Computed values

r²SCAN+D3(BJ) run on rhombohedral TaTe₂H [No. 160], neutral hydrogen vacancy, 28-atom cell, μ_i = μ_i(pure element) finished: defect formation energy = 0.6 eV
r2SCAN meta-GGA run on VMoSi, (101̄0)-cut slab, roughly 12 angstroms thick, using the ordered phase's crystallographic axes, outermost vanadium atoms replaced by niobium finished: work function = 4.6 eV
r²SCAN+SOC run on monoclinic LaPd₆Te₂ [No. 8], neutral antisite palladium on the tellurium sublattice (5-fold site), supercell of 36 atoms finished: density of states within about 0.4 eV of the Fermi level = 0.508 states/eV per atom
DFT (PBEsol) run on orthorhombic nickel selenite(100) surface [No. 62], 8.8 Å thick layer (remark: not the ground state) finished: electron affinity = 6.1 eV
rSCAN run on tetragonal SrH₄N₂(110) surface [No. 141], 9.6 Å thick layer finished: electron affinity = 1.7 eV
DFT-LDA run on monoclinic HfSnGe₂O₈ [No. 12], nitrogen-for-oxygen substitution (next to 1 Ge, 1 Hf and 1 Sn), 1/24 substitution finished: theoretical gap between filled and empty levels = 0.537 eV
WC run on Sn₃Ge₃S₄Se₈, ultrathin sheet finished: ionization potential = 5.8 eV
PET-OMAD-S (machine-learned potential) run on tetragonal NbCu₂ [No. 139] finished: volume = 13 Å³ per atom
OFR2 run on trigonal Sr₂Au₆Ge₃ [No. 157] finished: density of states within about 0.4 eV of the Fermi level = 0.389 states/eV per atom
r2SCAN meta-GGA run on M'-type gadolinium tantalate, tin-for-tantalum substitution, 1/4 substitution finished: substitution energy = 7.3 eV
r2SCAN meta-GGA run on tetragonal Cs₃H₂F(100) surface [No. 139], 6.5 Å thick layer finished: ionization potential = 2.8 eV
r²SCAN+rVV10 run on orthorhombic ordered In₀.₆Ga₀.₄As₀.₆Sb₀.₄ [No. 22], iron-for-gallium substitution, 1/6 substitution (remark: doubtful: it includes the strain energy of another functional's geometry) finished: substitution energy = 1.6 eV
DFT (PBEsol) run on InNiSb [F-43m], neutral In vacancy, 24-atom cell, from the pure elements finished: defect formation energy = 0.8 eV
rVV10 run on GeBrAt [P3m1], neutral At vacancy, 27-atom cell, from the pure elements finished: defect formation energy = 2.4 eV
HSE06 hybrid DFT run on trigonal CoAu₃Al₆ [No. 156], neutral antisite cobalt on the gold sublattice (next to 7 Al), 40-atom cell, μ_i = μ_i(pure element) (remark: doubtful: it includes the strain energy of another functional's geometry) finished: defect formation energy = -0.3 eV
DFT (PBEsol) run on cubic TaIr₇ [No. 225], neutral hydrogen at an interstitial site, 32-atom simulation cell, Ir-rich chemical potentials finished: defect formation energy = 0.6 eV
r2SCAN meta-GGA run on HfIrCu4 [F-43m], Ta substituting for Hf, 1 in 4 finished: substitution energy = 0.7 eV
DFT (PBEsol) run on rock salt yttrium monoselenide [No. 225] finished: density of states within about 0.4 eV of the Fermi level = 0.449 states/eV per atom
r2SCAN meta-GGA run on tetragonal Pt₃Pd₂(110) surface [No. 139], 3.9 Å thick layer finished: theoretical band gap = 0.0 eV
rev-vdW-DF2+U run on zircon-type yttrium orthovanadate, rhenium-for-yttrium substitution, 1/8 substitution finished: net spin moment of the cell = 3.998 μB, largest spin moment on one atom = 2.205 μB
PET-MAD-S 1.6 (machine-learned potential) run on monoclinic Ba₄Mo₂SO₇ [No. 12] finished: bulk modulus = 110 GPa
MS-PBEl run on tetragonal Ti₂RhSi₂ [No. 127], neutral rhodium vacancy, 30-atom cell, μ_i = μ_i(pure element) (remark: doubtful: it includes the strain energy of another functional's geometry) finished: defect formation energy = 3.8 eV
DFT-LDA run on orthorhombic Bi₃NbO₇ [No. 20], neutral antisite bismuth on the niobium sublattice, 44-atom cell, μ_i = μ_i(pure element) (remark: doubtful: it includes the strain energy of another functional's geometry) finished: defect formation energy = 6.9 eV
DFT (PBEsol) run on Fe4PtPd2Ni3 [P4mm], (110) surface, 7.4 Å film finished: density of states within about 0.2 eV of the Fermi level = 1.031 states/eV per atom, spin polarisation near the Fermi level = -53.60 %, largest spin moment on one atom = 3.079 μB